{"formula": "adsorbate-free (111) surface of CoSi2 with Si/Co/Si as its top three atomic layers", "case": "C atom (bonded to 3 H and C; one of 2 alike) of intact adsorbed AlMe2(OiPr), at a coverage of 0.91/nm²", "xc": "RPBE ΔSCF on r2SCAN+rVV10 geometries", "remark": "its lab check passed, but had no case like this; at best metastable, as a reacted form is lower", "E_B(C 1s) (E_F = 0, calibrated to one experimental line) [eV]": 284.70}
{"formula": "W self-diffusion along the Σ19 (116)[1-10] symmetric tilt grain boundary in bcc W", "xc": "RPBE", "remark": "the same calculation in r2SCAN missed its lab check", "total activation energy for diffusion along [1-10] [eV]": 1.63, "total activation energy for diffusion along [33-1] [eV]": 2.32}
{"formula": "beta-Si3N4", "sg": "P63/m", "case": "Y on Si's site, charge 0, spin 1/2, about Cs symmetry, nucleus: N with 3 Si at 1.71 to 1.74 Å, 2.71 Å from the atom with the most spin, mean of 2 alike", "xc": "r2SCAN on HSE06 geometries", "¹⁴N quadrupole coupling constant e²qQ/h [MHz]": -2.12, "net unpaired spin inside the atomic Voronoi polyhedron [electrons]": 0.030}
{"formula": "amorphous SiO2 film surface with an areal OH density of 4.1/nm²", "case": "bis(cyclopentadienyl)ruthenium adsorbed on a full inhibitor layer of (dimethylamino)trimethylsilane (bound by SiMe3(NMe2) + H* → SiC3H9* + C2H7N; 2.8 per nm²), less one molecule per cell,, 1.45 nm² supercell", "xc": "transition-state theory on rev-vdW-DF2//r2SCAN+rVV10", "remark": "not checked against measurements; one patch of a glass that a learned potential made; the slab has a lower form; with estimated vibrations", "k_B T² d ln k_des/dT for molecular desorption at 250 °C [eV]": 0.52, "log10 of the molecular desorption rate constant in s⁻¹ at 150 °C": 10.0, "log10 of the molecular desorption rate constant in s⁻¹ at 250 °C": 11.3, "log10 of the molecular desorption rate constant in s⁻¹ at 350 °C": 12.1}
{"formula": "an O vacancy near the interface of amorphous HfO2 on amorphous InGa3Zn2O8", "case": "0.1 Å into the amorphous HfO2 from interface 2, at a site bonded to 2 Hf + 1 In + 1 Zn", "xc": "HSE06", "remark": "one site in one model; one charge is only metastable; the defect moves or rebonds away from this site; not converged with the cell's size; a lower structure may be missing; this method missed its lab check", "+2/+1 trap level above the valence band edge of amorphous InGa3Zn2O8 [eV]": 4.42, "CTL (+2/+1) depth below the a-InGa3Zn2O8 CBM [eV]": -1.56, "+2/+1 trap level above the valence band edge of amorphous HfO2 [eV]": 4.36, "CTL (+2/+1) depth below the a-HfO2 CBM [eV]": 1.20, "+2/0 trap level above the valence band edge of amorphous InGa3Zn2O8 [eV]": 3.50, "CTL (+2/0) depth below the a-InGa3Zn2O8 CBM [eV]": -0.64}
{"formula": "clean RuO2(110) with adsorbed TiCl4", "case": "coverage 0.85 per nm², reacted: split into TiCl2 (on O and Ru) and 2 × Cl (on Ru), 2 Ti-Cl bonds opened", "xc": "rev-vdW-DF2", "remark": "the same calculation in r2SCAN+rVV10 missed its lab check; other products may be lower", "reactive adsorption energy relative to the gas-phase molecule (negative = exothermic) [eV]": -3.05}
{"formula": "SiBr3Cl adsorbed on Si-terminated tetragonal MoSi2(112)", "xc": "optB88-vdW//rev-vdW-DF2", "remark": "the same calculation in rev-vdW-DF2 missed its lab check on binding energies", "adsorption Gibbs free energy ΔG_ads(T, p) at T = 200 °C and p = 10 Pa, harmonic approximation [eV]": 0.67, "adsorption Gibbs free energy ΔG_ads(T, p) at T = 300 °C and p = 10 Pa, harmonic approximation [eV]": 0.93, "adsorption Gibbs free energy ΔG_ads(T, p) at T = 400 °C and p = 10 Pa, harmonic approximation [eV]": 1.18}
{"formula": "H-terminated Ge0.875Sn0.125(001)-(2×1) apart from the reaction site, pseudomorphically strained to Ge (−1.9%)", "case": "reaction SiHCl3(g) → SiHCl2* + Cl* (dissociative adsorption) at the two atoms of one dimer (bare Ge and bare Ge), 2.56 nm² surface cell", "xc": "r2SCAN+rVV10", "remark": "one random arrangement of the alloy", "zero-point vibrational energy (ZPVE) correction to the barrier height, measured from the adsorbed state [eV]": -0.01, "ZPE contribution to the saddle-point energy relative to the separated reactants [eV]": -0.01, "ZPE contribution to the adsorption energy of the precursor state before reaction [eV]": 0.01, "ZPE(product) − ZPE(separated reactants) [eV]": 0.01}
{"formula": "amorphous multicomponent oxide with In, Ga and Zn cations in a mole ratio of 2:1:1", "case": "O atom (bonded to 2 In and 1 Ga; 3.16 Å from the defect) at an O vacancy (charge 0; the missing O was bonded to 1 In, 1 Ga and 2 Zn; nearest metals In at 1.5 Å, Ga at 1.8 Å, Zn at 1.8 Å, Zn at 2.8 Å and Ga at 3.7 Å)", "xc": "r2SCAN", "remark": "not checked against measurements; a learned potential made the glass; with the core hole its sign may differ", "initial-state ΔBE(O 1s) vs. the O mean in the defect-free film [eV]": -0.54, "initial-state O 1s core-level binding energy shift relative to the same atom in the defect-free structure [eV]": -0.01}
{"formula": "ionizing electron–NiCl2(C2H4) collision producing NiCl2 + C2H4⁺ + 2e in the gas phase", "xc": "r2SCAN-D4//ωB97X-D3(BJ)", "remark": "not checked against measurements", "0 K thermochemical threshold energy [eV]": 10.82}
{"formula": "Mo/Ru(2 ML)/Ir(111) (single adatom, pseudomorphic film)", "xc": "r2SCAN+rVV10", "remark": "the program warned about an electronic state; the added element's arrangement is assumed", "shortest adatom–Ru bond length at the global-minimum site [Å]": 2.34, "height above the topmost atom of the clean surface at the most stable adsorption site [Å]": 1.67, "Bader charge in the most favourable adsorption site [e]": 0.49, "Hirshfeld spin moment (absolute value) of the adsorbed atom at its global-minimum adsorption site [Bohr magnetons]": 0.00, "ΔE_hcp-fcc [eV]": -0.551}
{"formula": "amorphous In-Ga oxide (In:Ga = 1:1)", "case": "In atom (bonded to 5 O; 3.19 Å from the defect) at interstitial H (charge +1; as a hydroxyl; nearest metals Ga at 2.4 Å, Ga at 2.5 Å, In at 2.5 Å, In at 2.6 Å and Ga at 3.1 Å)", "xc": "LAK on r2SCAN geometries", "remark": "such values missed their lab check, which had only other elements; a learned potential made the glass", "indium-115 quadrupolar coupling C_Q [MHz]": -393}